Computed values

ωB97M-V/SMD//B3LYP-D4 gives TS2 (aqueous Si–O cleavage by OH⁻, Si(OH)2F-OSiH3 cluster model of SiO2) (2 further explicit waters, etchant at 1 mol/L, associative path; at this point: Si-O breaks) a WBI(Si–O_leaving) of 0.20, an intrinsic atomic orbital (IAO) charge on the Si center of 1.95 e and a q_IAO(leaving O) of -1.05 e.
ωB97M-V/SMD//B3LYP-D4 gives the second intermediate in the aqueous cleavage of the Si-O bond of SiF2-O in the ring SiF2O(SiH2O)3 (a cluster model of SiO2) by F⁻ (3 further explicit waters, etchant at 1 mol/L, associative path; at this point: adduct) a WBI(Si–O_leaving) of 0.54, an intrinsic atomic orbital (IAO) charge on the Si center of 1.93 e and a q_IAO(leaving O) of -1.01 e.
ωB97M-V/SMD//B3LYP-D4 predicts that the second transition state in the aqueous cleavage of the Si-O bond of SiF3-OAs(OH)2 (a cluster model of arsenic-doped oxide) by F⁻ (3 further explicit waters, etchant at 1 mol/L, associative path; at this point: Si-O forms) has a WBI(Si–O_leaving) of 0.65, an intrinsic atomic orbital (IAO) charge on the Si center of 2.01 e, a q_IAO(leaving O) of -0.94 e and a Si-O WBO (bond being formed) of 0.07.
ωB97M-V/SMD//B3LYP-D4 predicts that the second transition state in the aqueous cleavage of the Si-O bond of Si(OH)2-O in the ring Si(OH)2O(Si(OH)2O)2 (a cluster model of strained SiO2) by HF with H3O⁺ (3 further explicit waters, etchant at 1 mol/L, its parts already together, associative path; at this point: H transfer) has a WBI(Si–O_leaving) of 0.41, an intrinsic atomic orbital (IAO) charge on the Si center of 1.94 e and a q_IAO(leaving O) of -0.93 e.
ωB97M-V/SMD//B3LYP-D4 predicts that the intermediate in the aqueous cleavage of the Si-O bond of Si(OH)3-OB(OH)3⁻ (a cluster model of borosilicate glass) by HF2⁻ (3 further explicit waters, etchant at 1 mol/L, associative path; at this point: adduct) (remark: continuum solvation is poor at so high a charge) has a WBI(Si–O_leaving) of 0.70, an intrinsic atomic orbital (IAO) charge on the Si center of 1.88 e, a q_IAO(leaving O) of -0.91 e and a Si–F Wiberg index for the newly created bond of 0.39.
ωB97M-V/SMD//B3LYP-D4 gives the first activated complex formed as HF splits the silicon–oxygen bond of Si(OSiH3)F2-OSiH3 (a cluster mimicking SiO2) in aqueous solution (4 further explicit waters, etchant at 1 mol/L, associative path; at this point: Si-F forms) a WBI(Si–O_leaving) of 0.75, an intrinsic atomic orbital (IAO) charge on the Si center of 2.02 e, a q_IAO(leaving O) of -1.01 e and a Si-F WBO (bond being formed) of 0.17.
ωB97M-V/SMD//B3LYP-D4 predicts that the aqueous Si–O cleavage intermediate of Si(OH)3-OSiF3 (cluster model for SiO2) with OH⁻ as the attacking species (3 further explicit waters, etchant at 1 mol/L, associative path; at this point: adduct) has a WBI(Si–O_leaving) of 0.44, an intrinsic atomic orbital (IAO) charge on the Si center of 1.87 e and a q_IAO(leaving O) of -1.05 e.
ωB97M-V/SMD//B3LYP-D4 predicts that the second intermediate state on the reaction path for Si–O bond rupture by H2SO4 in water-solvated SiF3-OSiH3 (cluster model for SiO2) (3 further explicit waters, etchant at 1 mol/L, its parts already together, associative path; at this point: adduct) has a WBI(Si–O_leaving) of 0.41, an intrinsic atomic orbital (IAO) charge on the Si center of 2.04 e and a q_IAO(leaving O) of -0.84 e.
ωB97M-V/SMD//B3LYP-D4 predicts that the second intermediate in the aqueous cleavage of the Si-O bond of Si(OH)F2-OSiH3 (a cluster model of SiO2) by water (helped by acetic acid) (3 further explicit waters, etchant at 1 mol/L, associative path; at this point: adduct) has a WBI(Si–O_leaving) of 0.63, an intrinsic atomic orbital (IAO) charge on the Si center of 1.94 e and a q_IAO(leaving O) of -1.01 e.
ωB97M-V/SMD//B3LYP-D4 predicts that the intermediate in the aqueous cleavage of the Si-O bond of Si(OH)3-OSiH3 (a cluster model of SiO2) by water (helped by ethylenediamine) (3 further explicit waters, etchant at 1 mol/L, associative path; at this point: adduct) has a WBI(Si–O_leaving) of 0.49, an intrinsic atomic orbital (IAO) charge on the Si center of 1.85 e and a q_IAO(leaving O) of -1.02 e.
ωB97M-V/SMD//B3LYP-D4 predicts that the third transition state in the aqueous cleavage of the Si-O bond of Si(OH)2F-OSiH3 (a cluster model of SiO2) by water (helped by H3PO4) (3 further explicit waters, etchant at 1 mol/L, associative path; at this point: H transfer) has a WBI(Si–O_leaving) of 0.43, an intrinsic atomic orbital (IAO) charge on the Si center of 1.92 e and a q_IAO(leaving O) of -0.92 e.
ωB97M-V/SMD//B3LYP-D4 gives the second intermediate in the aqueous cleavage of the Si-O bond of Si(OH)3-OSiH3 (a cluster model of SiO2) by water (helped by H2PO4⁻) (3 further explicit waters, etchant at 1 mol/L, associative path; at this point: adduct) a WBI(Si–O_leaving) of 0.53, an intrinsic atomic orbital (IAO) charge on the Si center of 1.86 e and a q_IAO(leaving O) of -1.02 e.
ωB97M-V/SMD//B3LYP-D4 predicts that the second transition state in the aqueous cleavage of the Si-O bond of Si(CH3)2(OH)-OSiH3 (a cluster model of a low-k organosilicate) by acid hydrolysis with H3O⁺ (3 further explicit waters, etchant at 1 mol/L, associative path; at this point: Si-O breaks and H transfer) has a WBI(Si–O_leaving) of 0.23, an intrinsic atomic orbital (IAO) charge on the Si center of 1.66 e and a q_IAO(leaving O) of -0.86 e.
ωB97M-V/SMD//B3LYP-D4 gives the second transition state in the aqueous cleavage of the Si-O bond of Si(OH)3-OGa(OH)2(H2O) (a cluster model of a silicate of Ga) by HF with H3O⁺ (3 further explicit waters, etchant at 1 mol/L, its parts already together, associative path; at this point: 2 H transfers) a WBI(Si–O_leaving) of 0.74, an intrinsic atomic orbital (IAO) charge on the Si center of 1.89 e and a q_IAO(leaving O) of -1.02 e.
ωB97M-V/SMD//B3LYP-D4 gives the first transition state in the aqueous cleavage of the Si-O bond of Si(OSiH3)2Cl-OSiH3 (a cluster model of SiO2) by water (helped by H3PO4) (3 further explicit waters, etchant at 1 mol/L, associative path; at this point: Si-O forms) a WBI(Si–O_leaving) of 0.76, an intrinsic atomic orbital (IAO) charge on the Si center of 1.76 e, a q_IAO(leaving O) of -1.00 e and a Si-O WBO (bond being formed) of 0.20.
ωB97M-V/SMD//B3LYP-D4 gives the first transition state in the aqueous cleavage of the Si-O bond of Si(OH)2F-OSi(OH)3 (a cluster model of SiO2) by HF2⁻ with NH4⁺ (3 further explicit waters, etchant at 1 mol/L, its parts already together, associative path; at this point: Si-F forms) a WBI(Si–O_leaving) of 0.71, an intrinsic atomic orbital (IAO) charge on the Si center of 1.97 e, a q_IAO(leaving O) of -1.02 e and a Si-F WBO (bond being formed) of 0.18.
ωB97M-V/SMD//B3LYP-D4 gives the transition state in the aqueous cleavage of the Si-O bond of Si(CH3)2(OH)-OH (a cluster model of a low-k organosilicate) by HF with H3O⁺ (3 further explicit waters, etchant at 1 mol/L, its parts already together, direct path with no adduct; at this point: Si-F forms, Si-O breaks and 3 H transfers) a WBI(Si–O_leaving) of 0.49, an intrinsic atomic orbital (IAO) charge on the Si center of 1.70 e, a q_IAO(leaving O) of -0.71 e and a Si-F WBO (bond being formed) of 0.17.
ωB97M-V/SMD//B3LYP-D4 predicts that the intermediate in the aqueous cleavage of the Si-O bond of Si(CH(CH3)2)(OH)2-OSiH3 (a cluster model of a low-k film or a silane's monolayer) by water (helped by H3PO4) (3 further explicit waters, etchant at 1 mol/L, associative path; at this point: adduct) has a WBI(Si–O_leaving) of 0.40, an intrinsic atomic orbital (IAO) charge on the Si center of 1.76 e and a q_IAO(leaving O) of -0.84 e.
ωB97M-V/SMD//B3LYP-D4 predicts that the first intermediate along the pathway for aqueous Si–O cleavage by H2SO4 in SiO2 modeled as the SiF3-OSi(OH)3 cluster (3 further explicit waters, etchant at 1 mol/L, its parts already together, associative path; at this point: adduct) has a WBI(Si–O_leaving) of 0.68, an intrinsic atomic orbital (IAO) charge on the Si center of 2.06 e and a q_IAO(leaving O) of -1.02 e.
ωB97M-V/SMD//B3LYP-D4 predicts that water-solvated Si(OSiH3)(OH)2-OSiH3 (unreacted, with the bond to be attacked shown as a dash) has a WBI(Si–O_leaving) of 0.73, an intrinsic atomic orbital (IAO) charge on the Si center of 1.96 e, a q_IAO(leaving O) of -1.02 e, a HOMO eigenvalue of -11.099 eV and a LUMO energy level (E_LUMO, potentially a diffuse state) of 0.637 eV.
ωB97M-V/SMD//B3LYP-D4 predicts that the second transition state in the aqueous cleavage of the Si-O bond of Si(CH3)(OH)2-OSiH3 (a cluster model of a low-k organosilicate) by water (helped by H3PO4) (3 further explicit waters, etchant at 1 mol/L, associative path; at this point: Si-O breaks and 2 H transfers) has a WBI(Si–O_leaving) of 0.40, an intrinsic atomic orbital (IAO) charge on the Si center of 1.77 e and a q_IAO(leaving O) of -0.91 e.
ωB97M-V/SMD//B3LYP-D4 gives the intermediate in the aqueous cleavage of the Si-O bond of Si(CH3)3-OSiH3 (a cluster model of a low-k organosilicate) by water (helped by H2SO4) (3 further explicit waters, etchant at 1 mol/L, its parts already together, associative path; at this point: adduct) a WBI(Si–O_leaving) of 0.30, an intrinsic atomic orbital (IAO) charge on the Si center of 1.50 e and a q_IAO(leaving O) of -0.85 e.
ωB97M-V/SMD//B3LYP-D4 gives the third transition state in the aqueous cleavage of the Si-O bond of Si(OH)3-OAl(OH)2(H2O) (a cluster model of a silicate of Al) by HF with H3O⁺ (3 further explicit waters, etchant at 1 mol/L, its parts already together, associative path; at this point: Si-O breaks) a WBI(Si–O_leaving) of 0.20, an intrinsic atomic orbital (IAO) charge on the Si center of 1.96 e and a q_IAO(leaving O) of -0.91 e.
ωB97M-V/SMD//B3LYP-D4 gives the second transition state in the aqueous cleavage of the Si-O bond of Si(OSiH3)2(CH3)-OSiH3 (a cluster model of a low-k organosilicate) by H3PO4 (3 further explicit waters, etchant at 1 mol/L, associative path; at this point: Si-O breaks and H transfer) a WBI(Si–O_leaving) of 0.45, an intrinsic atomic orbital (IAO) charge on the Si center of 1.76 e and a q_IAO(leaving O) of -0.94 e.